Au diffusion along the coincidence interface of Ir(111) with O-terminated α-quartz SiO2(0001), matched at 13:4 surface cells, rotated by 13.9°, SiO2 strained by -0.4% and -0.4%; PBEsol (remark: the same calculation in r2SCAN missed its lab check; an idealized interface); energy barrier for migration along [-101] of the pair formed by Au on an Ir site and an Ir vacancy: 3.19 eV; energy barrier for migration along [1-21] of the pair formed by Au on an Ir site and an Ir vacancy: 3.19 eV